compound & symmetry & system & theory & remark & result \\
\hline
β-Si3N4(0001) with 6.0 NH2 and 6.0 NH per nm² & - & band of the N-H stretch of hydrogen-bonded NH2 bonded to Mo and Si (one mode per cell) at the reacting site after the step Mo(CO)6 → Mo(CO)5* + CO, 1.5 nm² cell & rev-vdW-DF2 & the product may have lower forms & mean bond length ⟨r⟩ of the stretching bonds 1.037 Å \\
anatase TiO2 & - & Vac_Ti center, charge -1, spin 1/2, about Cs symmetry, nucleus: O with 1 O at 1.31 Å and 1 Ti at 2.04 Å, part of the defect and with the most spin & r2SCAN on HSE06 geometries & this charge is never the stable one; the state is in doubt; in a test radical the isotropic part was over 25% off the all-electron value & ¹⁷O isotropic hyperfine coupling constant -68.0 MHz; ¹⁷O dipolar hyperfine coupling T (A∥ = a_iso + 2T) -96.5 MHz \\
gaseous TeO(OH) & - & name: hydroxooxotellurium & ωB97M-V without VV10//ωB97X-D3(BJ) & - & magnitude of the dipole moment 2.29 D \\
bare MgO(100) & - & etch step *Mg + *OH + HCl(g) → *Mg-Cl + H2O(g) (HCl turning OH into H2O; once the site has reacted with 1 HCl), 1.41 nm² cell & HSE06-D3(BJ)//r2SCAN+rVV10 & not checked against measurements & adsorption energy of the pre-reaction complex (negative if exothermic) -0.78 eV; reaction energy ΔEr (free reactants → free products) 0.42 eV \\
monoclinic Hf0.5Zr0.5O2, space group P21/c & - & clamped to the polar phase's (111) plane at +1% biaxial strain, in its own lowest orientation, one quasi-random Hf16Zr16O64 cell & r2SCAN+rVV10 & - & mean Born charge of hafnium 5.21 e; mean Born charge of zirconium 5.28 e; mean Born charge of oxygen -2.62 e \\
InGaZnO4 (amorphous, bare surface) & - & surface Zn atom (bonded to 3 O, and to Cl of the adsorbate; 1.2 Å below the adsorbate-free surface's top heavy atom) beside intact adsorbed SiCl4, coverage 0.86 per nm² & HSE06 ΔSCF on r2SCAN+rVV10 geometries & its lab check passed, but had no case like this; one small patch, and a learned potential made the glass; at best metastable, as a reacted form is lower & ΔEB(Zn 2p3/2) relative to the substrate line 1.17 eV \\
the reaction WO2Cl2* + Zn* → WO2Cl* + ZnCl* on W(110) & - & - & rev-vdW-DF2 & this method puts whole depositions too far uphill; a pose with a barely broken bond is lower & ΔE of reaction with adsorbates at infinite separation -0.15 eV \\
4H-SiC & P63mc & C_i–Ti_Si complex, 4H polytype, charge -2, Cs symmetry, local vibrational mode: the 2nd highest of 2, mainly a stretch of Si-C & r2SCAN meta-GGA & - & vibrational frequency in the harmonic approximation 1050 1/cm; vibrational frequency in the harmonic approximation with the defect's C labelled as ¹³C rather than ¹²C 1034 1/cm; wavenumber ν̃ in the harmonic approximation (C-13 replacing one C-12 atom 1.46 Å away from the defect's C) 1034 1/cm \\
LaPdHg & P-62m & r2SCAN structure & HSE06 + Boltzmann transport with a constant relaxation time & the same calculation in r2SCAN missed its lab check on Hall coefficients for a constant mean free path & normal Hall coefficient at 295 K (low field along a, negative for n-type conduction) -2.02 ×10⁻¹⁰ m³/C; RH (ordinary, B → 0, B ∥ c, T = 295 K, negative if electron-like) -3.57 ×10⁻¹⁰ m³/C; ordinary Hall coefficient R0 in the weak-field limit at 295 K, averaged over directions (negative for electron-like carriers) -2.54 ×10⁻¹⁰ m³/C \\
a-HfO2 with a surface OH coverage of 6.7 per nm² & - & reaction [C5H7O2]* + Hf(OtBu)4 → OtBu* + [C5H7O2]Hf(OtBu)3* (Hf(OtBu)4 = tetrakis(tert-butoxo)hafnium) at a full inhibitor layer of acetylacetone (enol) (bound by Hacac + OH* → C5H7O2* + H2O; 3.3 per nm²), 1.19 nm² cell & optB88-vdW//r2SCAN+rVV10 & not checked against measurements; a higher saddle may lie on the way; an unconfirmed saddle; one patch of a glass that a learned potential made & transition-state level, with the zero of energy at the separated reactants 2.09 eV \\
SiH2I(ads) → SiHI(ads) + H(ads) on NiSi(111) with mixed Ni/Si termination & - & - & rev-vdW-DF2 & - & Si–H distance in the transition state, breaking bond 2.11 Å; magnitude of the imaginary frequency at the transition state in the rigid-slab approximation 620 1/cm; net Bader charge on the adsorbate in the activated complex -0.14 e; ΔZPE‡ (forward) -0.08 eV \\
scission of surface-bound CCHCHCCHC into surface-bound CCHCHC and CHC on Co(0001) & - & - & optB88-vdW//rev-vdW-DF2 & not checked against measurements & ΔE of reaction with adsorbates at infinite separation 0.05 eV \\
CH2C* ⟶ CH2* + C* dissociation on the Si-terminated (111) facet of TiSi2 (C54 phase) & - & - & optB88-vdW//rev-vdW-DF2 & not checked against measurements; the surface itself rearranges & ΔE of reaction with adsorbates at infinite separation 0.06 eV \\
HfSiO4 & I41/amd & P_Si–N_O complex, charge -2, Cs symmetry, local vibrational mode: the 3rd highest of 3, in a phonon gap & RPBE at r2SCAN's lattice & its lab check passed, but had no case like this & vibrational frequency in the harmonic approximation 772 1/cm \\
dissociative electron ionisation of isolated Pd(CO)3 (products: Pd(CO)2, CO⁺, 2 e⁻) & - & - & B2GP-PLYP-D3(BJ)//ωB97X-D3(BJ) & not checked against measurements & 0 K thermochemical threshold energy 14.82 eV \\
wurtzite GaN containing 16.7 at.% lutetium relative to total cations & - & (0001) film at 0% biaxial strain, one quasi-random Ga40Lu8N48 cell, single domain & r2SCAN+rVV10 & - & electronic (clamped-ion) part of the piezoelectric coefficient e33 -0.85 C m⁻²; e33^int 2.11 C m⁻²; clamped-ion elastic modulus C33 401 GPa \\
thermal ALD of molybdenum on Mo(110) with Mo(PF3)6 as the precursor, followed by NH3 and then H2 & - & doses: 10 Pa for 2 s then 100 Pa for 10 s then 100 Pa for 10 s, with 5 s purges & a mean-field microkinetic model on rev-vdW-DF2 (worse than guessing on published processes) & this model missed its lab check; no growth of Mo, with solid Mo2N favoured; that may be false, as this functional puts deposition too far uphill & net Mo growth per cycle at 400 °C 0.00 atoms/nm² \\
substitutional Ag on the Ta site in amorphous TaB2 & - & mean over sites & r2SCAN meta-GGA & not checked against measurements; a learned potential made the glass; some hops differ from the host atom's; sites were chosen for an easy hop of the host's atom & E_bind to an adjacent Ta vacancy (> 0 for attraction) 0.48 eV \\
amorphous indium gallium zinc oxide with an atomic ratio of In:Ga:Zn = 4:2:3 & - & O atom (bonded to 3 In and 1 Zn; 3.11 Å from the defect) at an O vacancy (charge +2; the missing O was bonded to 2 In, 1 Ga and 1 Zn; nearest metals Ga at 2.0 Å, In at 2.1 Å, In at 2.5 Å, Zn at 2.6 Å and Zn at 3.2 Å) & r2SCAN meta-GGA & not checked against measurements; a learned potential made the glass; without the cell's charged background, about 0.2 eV higher per unit of positive charge; with the core hole its sign may differ & O 1s binding energy shift without final-state effects, relative to the O average in the defect-free film -0.43 eV; initial-state chemical shift of the O 1s XPS binding energy from the same atom's defect-free value 0.06 eV \\
splitting of AlH2(N(CH3)3)* into AlH2* and N(CH3)3* on the Al/Rh termination of RhAl(110) & - & - & rev-vdW-DF2 & this method missed its lab check & energy barrier for the surface reaction from the adsorbed initial state 0.81 eV \\
CH2C(a) → CH2(a) + C(a) on the rhodium (211) surface & - & - & RPBE//rev-vdW-DF2 & not checked against measurements & ΔE of reaction with adsorbates at infinite separation -0.07 eV \\
iron-doped HfO2 in the polar Pca2_1 phase, Fe on 18.8% of cation sites with compensating V_O on 4.69% of O sites & - & stress-free, one quasi-random Hf26Fe6O61 cell & DFT (PBEsol) & not checked against measurements & cell length a 5.189 Å; lattice parameter b 5.002 Å; unit-cell dimension along the c axis 5.031 Å \\
bare Cu(111) & - & O atom (bonded to C, and to Cu of the surface) of intact adsorbed acetone, coverage 1.14 per nm² & r2SCAN ΔSCF on r2SCAN+rVV10 geometries & not checked against measurements & core-level O 1s binding-energy shift (relative to O bonded to C in gaseous acetone, after adding the adsorbate-free surface's work function) -1.07 eV; initial-state part of the O 1s shift (relative to O bonded to C in gaseous acetone, after adding the adsorbate-free surface's work function) 2.35 eV; final-state (screening) part of the O 1s shift (relative to O bonded to C in gaseous acetone, after adding the adsorbate-free surface's work function) -3.42 eV \\
bare Mo(110) as against amorphous SiO2 with 4.1 × 10¹⁴ OH/cm² & - & initial uptake of tetrakis(dimethylamido)molybdenum after the inhibitor aniline (100 Pa; a full layer wherever it stays), precursor at 10 Pa & transition-state theory on rev-vdW-DF2//r2SCAN+rVV10 (no better than guessing on published processes) & this method missed its lab check on sticking probabilities; first steps on ideal surfaces, not a film's selectivity; one patch of a glass that a learned potential made; the slab has a lower form; this approach missed its lab check on selectivity; uptake on SiO2 may be too high & log10 of the ratio of the uptake rate on Mo(110) to that on SiO2 at 150 °C -22.5; log10 of the ratio of the uptake rate on Mo(110) to that on SiO2 at 250 °C -20.0; log10 of the ratio of the uptake rate on Mo(110) to that on SiO2 at 350 °C -18.2 \\